According to DFT-HSE06, neutral Cu on the Sn site in Ni2CuSn (P4/mmm, No. 123) (cell size N_atoms = 32) has a density of states within about 0.4 eV of the Fermi level of 0.306 states/eV per atom.